First-principles data

Calculations on antimony incorporated on the tellurium sublattice (SbTe) in Cd7S3Se2Te2 (space group Imm2) (sublattice concentration 1/4) with PBEsol yield a substitution energy of 1.46 eV.
Calculations on sulfur incorporated on the tellurium sublattice (STe) in Cu2HgSiSe2Te2 (space group C2) (sublattice concentration 1/8) with HSE06 yield a substitution energy of -0.40 eV.
With MS-PBEl, we obtain for barium incorporated on the lanthanum sublattice (BaLa) (6-fold site) in La3RuTe2 (space group I4/mmm) (sublattice concentration 1/15) (remark: doubtful: it includes the strain energy of another functional's geometry) a substitution energy of 0.67 eV.
With PET-MAD-S 1.6 (machine-learned potential), we obtain for Sn substituting for In (site 1 of 3) in Pt3In2 (space group P63/mmc) (1 in 16) a substitution energy of 0.29 eV.
Calculations on Fe substituting for Rh (14-fold site) in Sc3RhPt3 (space group R-3) (1 in 4) with PET-OMat-S (machine-learned potential) yield a substitution energy of 1.19 eV.
With PBEsol, we obtain for cobalt incorporated on the palladium sublattice (CoPd) in YScPd (space group Pnma) (sublattice concentration 1/8) a substitution energy of 1.32 eV.
With PBEsol, we obtain for titanium incorporated on the scandium sublattice (TiSc) in Sc2Rh5B2Ge (space group P4/mbm) (sublattice concentration 1/8) a substitution energy of 0.87 eV.
Calculations on Ta substituting for Sc (site 1 of 5) in Sc12TiAl3 (space group P4/mmm) (1 in 24) with SG4 yield a substitution energy of 0.36 eV.